Q: What does r2SCAN give for a neutral Al vacancy (next to 9 Al and 5 Ru) in Ru2Al3 (I4/mmm) (25-atom cell, Al-rich)?
A: The ΔEf is 3.28 eV.

Task: estimate the PET-OMAD-S (machine-learned potential) result for a neutral titanium-on-silver antisite defect (Ti_Ag) in Sc2AgTiN4 (P-6m2) (32-atom host supercell, chemical potentials taken from the elemental phases).
Answer: ΔEf -7.58 eV

Q: What does PBEsol give for a neutral magnesium-site vacancy (V_Mg) in MgO (magnesium oxide) (P42/mnm) (supercell of 32 atoms, under magnesium-rich conditions)?
A: The ΔEf is 8.94 eV.

Q: What does PET-OMat-S (machine-learned potential) give for neutral lithium at an interstitial site (Li_i) in alpha′-gallium(III) sulfide (Cc) (supercell of 30 atoms, under gallium-rich conditions)?
A: The ΔEf is -1.81 eV.